Relaxed structures from a DFT study of Pd at the Σ7 (321)[-111] symmetric tilt grain boundary in fcc Cu

They can include metastable forms and reference structures, such as a clean host or a free molecule. Learned potentials proposed many of the starting structures, and made any amorphous part.

A slab (Cu199Pd), relaxed in r2SCAN with the first 32 atoms held:
200
Lattice="8.2576 -3.8621 0 8.2576 7.7243 0 0 0 36.37" pbc="T T F"
Cu 4.974 -0.899 16.291
Cu 11.168 -0.899 16.291
Cu 9.103 2.963 16.291
Cu 15.297 2.963 16.291
Cu 6.921 -2.365 17.173
Cu 4.856 1.497 17.173
Cu 11.05 1.497 17.173
Cu 8.985 5.359 17.173
Cu 0.884 0.216 17.443
Cu 7.078 0.216 17.443
Cu 5.014 4.078 17.443
Cu 11.207 4.078 17.443
Cu 2.869 -1.207 17.562
Cu 9.063 -1.207 17.562
Cu 6.998 2.655 17.562
Cu 13.192 2.655 17.562
Cu 5.237 -0.889 18.631
Cu 11.431 -0.889 18.631
Cu 9.366 2.973 18.631
Cu 15.559 2.973 18.631
Cu 3.312 0.571 19.028
Cu 9.506 0.571 19.028
Cu 7.441 4.433 19.028
Cu 13.635 4.433 19.028
Cu 9.502 -2.153 19.629
Cu 7.438 1.709 19.629
Cu 13.631 1.709 19.629
Cu 11.566 5.571 19.629
Cu 7.442 -0.772 19.793
Cu 5.377 3.09 19.793
Cu 11.571 3.09 19.793
Cu 9.506 6.952 19.793
Cu 9.113 -2.842 6.508
Cu 7.049 1.021 6.508
Cu 13.242 1.021 6.508
Cu 11.177 4.883 6.509
Cu 2.887 -0.374 6.901
Cu 9.08 -0.375 6.901
Cu 7.015 3.488 6.901
Cu 13.209 3.488 6.901
Cu 4.952 -1.746 7.31
Cu 2.887 2.116 7.31
Cu 9.08 2.116 7.31
Cu 7.016 5.978 7.31
Cu 7.004 -3.139 7.754
Cu 4.94 0.723 7.754
Cu 11.133 0.723 7.755
Cu 9.069 4.585 7.754
Cu 6.991 -0.691 8.222
Cu 4.927 3.172 8.222
Cu 11.12 3.171 8.222
Cu 9.055 7.034 8.222
Cu 9.062 -2.032 8.763
Cu 6.997 1.83 8.763
Cu 13.19 1.83 8.763
Cu 11.126 5.692 8.763
Cu 2.887 0.459 9.226
Cu 9.08 0.459 9.226
Cu 7.015 4.321 9.226
Cu 13.209 4.321 9.226
Cu 4.956 -0.92 9.695
Cu 11.15 -0.92 9.695
Cu 9.085 2.942 9.695
Cu 15.278 2.942 9.695
Cu 7.017 -2.303 10.172
Cu 4.953 1.559 10.172
Cu 11.146 1.559 10.172
Cu 9.082 5.421 10.172
Cu 0.828 0.165 10.642
Cu 7.022 0.165 10.642
Cu 4.957 4.028 10.643
Cu 11.15 4.027 10.643
Cu 2.896 -1.209 11.13
Cu 9.089 -1.209 11.13
Cu 7.025 2.653 11.13
Cu 13.218 2.653 11.13
Cu 2.896 1.277 11.598
Cu 9.09 1.277 11.598
Cu 7.025 5.139 11.598
Cu 13.218 5.14 11.598
Cu 4.96 -0.094 12.08
Cu 11.153 -0.094 12.08
Cu 9.088 3.768 12.081
Cu 15.282 3.768 12.08
Cu 7.032 -1.478 12.573
Cu 4.967 2.384 12.573
Cu 11.161 2.384 12.573
Cu 9.096 6.246 12.573
Cu 9.091 -2.877 13.033
Cu 7.026 0.985 13.033
Cu 13.219 0.985 13.034
Cu 11.155 4.847 13.033
Cu 2.896 -0.373 13.524
Cu 9.09 -0.373 13.523
Cu 7.025 3.489 13.523
Cu 13.219 3.489 13.523
Cu 4.971 -1.743 13.963
Cu 2.906 2.119 13.963
Cu 9.099 2.119 13.963
Cu 7.035 5.981 13.963
Cu 7.026 -3.118 14.481
Cu 4.962 0.744 14.481
Cu 11.155 0.744 14.481
Cu 9.091 4.606 14.481
Cu 7.052 -0.683 15.02
Cu 4.987 3.179 15.02
Cu 11.181 3.179 15.02
Cu 9.117 7.041 15.02
Cu 9.081 -2.077 15.37
Cu 7.017 1.785 15.37
Cu 13.21 1.786 15.37
Cu 11.146 5.647 15.371
Cu 2.907 0.519 15.898
Cu 9.1 0.519 15.898
Cu 7.036 4.381 15.898
Cu 13.229 4.381 15.897
Cu 7.445 -3.176 20.478
Cu 5.379 0.688 20.478
Cu 11.574 0.687 20.476
Cu 9.509 4.549 20.481
Cu 5.398 -1.774 20.979
Cu 3.333 2.088 20.979
Cu 9.526 2.089 20.979
Cu 7.462 5.95 20.983
Cu 3.297 -0.413 21.387
Cu 9.49 -0.412 21.387
Cu 7.428 3.45 21.391
Cu 13.622 3.451 21.387
Cu 1.249 0.923 21.915
Cu 7.441 0.927 21.915
Cu 5.379 4.788 21.919
Cu 11.573 4.79 21.916
Cu 7.451 -1.522 22.345
Cu 5.388 2.342 22.35
Cu 11.582 2.343 22.342
Cu 9.516 6.202 22.351
Cu 5.368 -0.141 22.865
Cu 11.563 -0.141 22.862
Cu 9.498 3.721 22.872
Cu 15.694 3.723 22.869
Cu 3.313 1.229 23.331
Cu 9.502 1.233 23.33
Cu 7.441 5.093 23.342
Cu 13.638 5.097 23.335
Cu 9.499 -1.255 23.789
Cu 3.308 -1.249 23.793
Cu 7.436 2.612 23.799
Cu 13.634 2.616 23.789
Cu 1.247 0.123 24.294
Cu 7.432 0.12 24.286
Cu 5.373 3.985 24.298
Cu 11.569 3.992 24.287
Cu 11.567 1.525 24.734
Cu 7.442 -2.349 24.765
Cu 5.374 1.508 24.763
Cu 9.505 5.375 24.768
Cu 5.37 -0.977 25.247
Cu 3.304 2.865 25.228
Cu 9.503 2.886 25.254
Cu 7.443 6.75 25.251
Cu 3.304 0.395 25.724
Cu 9.466 0.393 25.705
Cu 7.443 4.257 25.733
Cu 13.632 4.265 25.722
Cu 9.492 -2.072 26.201
Cu 7.424 1.784 26.197
Cu 13.653 1.802 26.185
Cu 11.556 5.658 26.194
Cu 7.427 -0.695 26.684
Cu 5.396 3.153 26.684
Cu 11.561 3.216 26.679
Cu 9.496 7.04 26.685
Cu 7.425 -3.172 27.148
Cu 5.36 0.682 27.147
Pd 11.552 0.699 27.176
Cu 9.488 4.567 27.154
Cu 5.337 -1.811 27.614
Cu 3.272 2.021 27.634
Cu 9.434 2.09 27.625
Cu 7.409 5.921 27.625
Cu 3.268 -0.461 28.149
Cu 13.59 3.4 28.147
Cu 9.436 -0.474 28.178
Cu 7.393 3.404 28.174
Cu 1.21 0.95 28.631
Cu 7.4 0.949 28.627
Cu 11.537 4.825 28.63
Cu 5.372 4.817 28.676
Cu 7.407 -1.524 29.074
Cu 5.346 2.335 29.077
Cu 11.558 2.387 29.132
Cu 9.492 6.218 29.079
Cu 5.347 -0.156 29.476
Cu 9.488 3.732 29.49
Cu 15.672 3.714 29.479
Cu 11.54 -0.179 29.556
Cu 3.318 1.224 29.896
Cu 9.515 1.261 29.871
Cu 7.472 5.119 29.891
Cu 13.638 5.097 29.875

A slab (Cu199Pd), relaxed in r2SCAN with the first 32 atoms held:
200
Lattice="8.2576 -3.8621 0 8.2576 7.7243 0 0 0 36.37" pbc="T T F"
Cu 4.974 -0.899 16.291
Cu 11.168 -0.899 16.291
Cu 9.103 2.963 16.291
Cu 15.297 2.963 16.291
Cu 6.921 -2.365 17.173
Cu 4.856 1.497 17.173
Cu 11.05 1.497 17.173
Cu 8.985 5.359 17.173
Cu 0.884 0.216 17.443
Cu 7.078 0.216 17.443
Cu 5.014 4.078 17.443
Cu 11.207 4.078 17.443
Cu 2.869 -1.207 17.562
Cu 9.063 -1.207 17.562
Cu 6.998 2.655 17.562
Cu 13.192 2.655 17.562
Cu 5.237 -0.889 18.631
Cu 11.431 -0.889 18.631
Cu 9.366 2.973 18.631
Cu 15.559 2.973 18.631
Cu 3.312 0.571 19.028
Cu 9.506 0.571 19.028
Cu 7.441 4.433 19.028
Cu 13.635 4.433 19.028
Cu 9.502 -2.153 19.629
Cu 7.438 1.709 19.629
Cu 13.631 1.709 19.629
Cu 11.566 5.571 19.629
Cu 7.442 -0.772 19.793
Cu 5.377 3.09 19.793
Cu 11.571 3.09 19.793
Cu 9.506 6.952 19.793
Cu 9.113 -2.842 6.509
Cu 7.049 1.021 6.508
Cu 13.242 1.021 6.508
Cu 11.178 4.883 6.508
Cu 2.887 -0.375 6.901
Cu 9.08 -0.375 6.901
Cu 7.015 3.487 6.901
Cu 13.209 3.488 6.901
Cu 4.952 -1.746 7.31
Cu 2.887 2.116 7.31
Cu 9.08 2.116 7.311
Cu 7.016 5.978 7.311
Cu 7.005 -3.139 7.755
Cu 4.94 0.723 7.755
Cu 11.133 0.723 7.755
Cu 9.069 4.585 7.755
Cu 6.991 -0.691 8.222
Cu 4.927 3.171 8.222
Cu 11.12 3.171 8.222
Cu 9.056 7.034 8.222
Cu 9.062 -2.032 8.763
Cu 6.997 1.83 8.763
Cu 13.19 1.83 8.763
Cu 11.126 5.692 8.763
Cu 2.887 0.459 9.226
Cu 9.08 0.459 9.226
Cu 7.016 4.321 9.226
Cu 13.209 4.321 9.226
Cu 4.957 -0.92 9.695
Cu 11.15 -0.92 9.695
Cu 9.085 2.942 9.695
Cu 15.279 2.942 9.696
Cu 7.017 -2.303 10.172
Cu 4.953 1.559 10.172
Cu 11.146 1.559 10.172
Cu 9.082 5.421 10.172
Cu 0.829 0.165 10.643
Cu 7.022 0.165 10.643
Cu 4.957 4.027 10.643
Cu 11.151 4.027 10.643
Cu 2.896 -1.21 11.13
Cu 9.09 -1.21 11.13
Cu 7.025 2.653 11.13
Cu 13.218 2.653 11.13
Cu 2.897 1.277 11.598
Cu 9.09 1.277 11.598
Cu 7.026 5.139 11.598
Cu 13.219 5.139 11.598
Cu 4.96 -0.094 12.08
Cu 11.153 -0.095 12.08
Cu 9.089 3.768 12.08
Cu 15.282 3.768 12.081
Cu 7.032 -1.478 12.573
Cu 4.967 2.384 12.573
Cu 11.161 2.384 12.573
Cu 9.096 6.246 12.573
Cu 9.091 -2.877 13.033
Cu 7.026 0.985 13.033
Cu 13.219 0.985 13.033
Cu 11.155 4.847 13.033
Cu 2.896 -0.373 13.524
Cu 9.09 -0.373 13.523
Cu 7.025 3.489 13.524
Cu 13.218 3.489 13.523
Cu 4.971 -1.743 13.963
Cu 2.906 2.119 13.963
Cu 9.099 2.119 13.963
Cu 7.035 5.981 13.963
Cu 7.026 -3.118 14.481
Cu 4.962 0.744 14.481
Cu 11.155 0.744 14.481
Cu 9.091 4.606 14.481
Cu 7.052 -0.683 15.02
Cu 4.988 3.179 15.02
Cu 11.181 3.179 15.02
Cu 9.117 7.041 15.02
Cu 9.081 -2.077 15.37
Cu 7.017 1.786 15.371
Cu 13.21 1.785 15.371
Cu 11.146 5.647 15.37
Cu 2.907 0.519 15.898
Cu 9.1 0.519 15.898
Cu 7.036 4.381 15.898
Cu 13.229 4.381 15.898
Cu 7.444 -3.176 20.479
Cu 5.381 0.687 20.479
Cu 11.573 0.686 20.479
Cu 9.508 4.548 20.477
Cu 5.397 -1.773 20.98
Cu 3.334 2.088 20.98
Cu 9.526 2.087 20.981
Cu 7.46 5.949 20.98
Cu 3.298 -0.411 21.389
Cu 9.492 -0.412 21.389
Cu 7.427 3.45 21.39
Cu 13.619 3.45 21.388
Cu 1.25 0.926 21.916
Cu 7.444 0.927 21.917
Cu 5.378 4.787 21.916
Cu 11.57 4.786 21.914
Cu 7.452 -1.52 22.348
Cu 5.388 2.34 22.349
Cu 11.579 2.338 22.347
Cu 9.514 6.202 22.343
Cu 5.37 -0.139 22.868
Cu 11.562 -0.142 22.868
Cu 9.496 3.719 22.867
Cu 15.69 3.721 22.865
Cu 3.314 1.234 23.338
Cu 9.505 1.23 23.34
Cu 7.439 5.093 23.337
Cu 13.633 5.095 23.333
Cu 3.307 -1.252 23.79
Cu 9.501 -1.25 23.795
Cu 7.435 2.61 23.798
Cu 13.627 2.612 23.79
Cu 1.246 0.12 24.285
Cu 7.438 0.124 24.294
Cu 5.372 3.985 24.29
Cu 11.564 3.983 24.285
Cu 7.437 -2.352 24.76
Cu 5.375 1.514 24.769
Cu 11.565 1.51 24.764
Cu 9.5 5.371 24.755
Cu 5.369 -0.976 25.245
Cu 9.496 2.881 25.249
Cu 7.434 6.748 25.244
Cu 3.306 2.888 25.253
Cu 3.309 0.394 25.721
Cu 9.499 0.397 25.731
Cu 7.433 4.258 25.725
Cu 13.626 4.263 25.717
Cu 9.493 -2.094 26.182
Cu 7.431 1.784 26.206
Cu 13.624 1.791 26.186
Cu 11.553 5.65 26.184
Cu 7.413 -0.696 26.676
Cu 5.375 3.176 26.68
Cu 11.559 3.174 26.67
Cu 9.494 7.025 26.668
Cu 7.419 -3.172 27.142
Cu 5.365 0.691 27.149
Cu 9.486 4.554 27.133
Cu 11.578 0.705 27.15
Cu 5.326 -1.803 27.61
Cu 3.308 2.047 27.603
Cu 9.474 2.082 27.627
Cu 7.409 5.924 27.609
Cu 3.258 -0.458 28.147
Cu 13.587 3.411 28.129
Pd 9.469 -0.474 28.244
Cu 7.404 3.407 28.15
Cu 1.193 0.888 28.626
Cu 5.367 4.834 28.614
Cu 11.524 4.822 28.598
Cu 7.384 0.969 28.652
Cu 7.35 -1.551 29.091
Cu 5.36 2.359 29.075
Cu 11.564 2.374 29.072
Cu 9.474 6.197 29.064
Cu 5.32 -0.141 29.478
Cu 11.621 -0.095 29.52
Cu 9.489 3.745 29.481
Cu 15.642 3.698 29.479
Cu 3.3 1.281 29.858
Cu 9.532 1.349 29.942
Cu 7.451 5.103 29.879
Cu 13.591 5.093 29.874
